First-principles data

Li4Na2HgPb [P4/mmm], +1.6% biaxial strain in the (001) plane, other dimensions held
functional: PET-OMAD-S (machine-learned potential)
strain energy: 1.416 meV atom⁻¹
⟨σ∥⟩ (tension positive): 0.688 GPa

2H beta-gallium monoselenide, (0001) in-plane biaxial strain of +0.8%
functional: PBE+D3(BJ)
strain energy: 0.803 meV atom⁻¹

orthorhombic Cu3AsS4, (001) in-plane biaxial strain of +1%
functional: PBE
strain energy: 1.552 meV atom⁻¹
⟨σ∥⟩ (tension positive): 1.423 GPa

tetragonal lead(II) titanate [P4mm, no. 99], (100) in-plane biaxial strain of +2.4%
functional: PBE
remark: doubtful: it includes the strain energy of another functional's geometry
strain energy: -5.337 meV atom⁻¹

Ta2O5 (ditantalum pentoxide) [Pmm2, no. 25], -1.2% uniaxial deformation along [010]
functional: PET-OMat-S (machine-learned potential)
strain energy: 1.213 meV atom⁻¹
applied uniaxial stress (σ > 0 for tension): -2.551 GPa

MgZn3S2Se2 [P3m1], -0.75% uniaxial strain along [0001]
functional: MACE-MPA-0 (machine-learned potential)
strain energy: 0.372 meV atom⁻¹
applied uniaxial stress (σ > 0 for tension): -0.695 GPa

CdZnSeTe [Pmm2], -1.6% biaxial strain in the (100) plane
functional: BLYP+D3
strain energy: 3.784 meV atom⁻¹
⟨σ∥⟩ (tension positive): -1.280 GPa

GaTe (gallium monotelluride), two-dimensional (2D) nanosheet, both in-plane lattice constants changed by +6%
functional: PBE+D4
strain energy: 52.54 meV atom⁻¹
average in-plane stress (tensile positive): 3.461 N/m

BiSb3Se6 [R3m, no. 160], [1-100], [0001] shear strain component = +0.75%
functional: r²SCAN+D3(BJ)
strain energy: 0.096 meV atom⁻¹
tangential stress: 0.151 GPa

VSiC2 [P6_3mc, no. 186], -2.25% uniaxial deformation along [1-100]
functional: MACE-MPA-0 (machine-learned potential)
strain energy: 4.001 meV atom⁻¹
applied uniaxial stress (σ > 0 for tension): -4.984 GPa

WIrO4 [Cmmm, no. 65], -0.8% uniaxial deformation along [010]
functional: PET-OMat-S (machine-learned potential)
remark: doubtful: it relaxed to a cell whose proportions differ from the given one's by over 8%
strain energy: 0.971 meV atom⁻¹
applied uniaxial stress (σ > 0 for tension): -3.224 GPa

Li8GeO6 [R-3, no. 148], (0001) in-plane biaxial strain of +0.8%
functional: PET-OMat-S+D3(BJ) (machine-learned potential)
strain energy: 0.760 meV atom⁻¹
⟨σ∥⟩ (tension positive): 1.866 GPa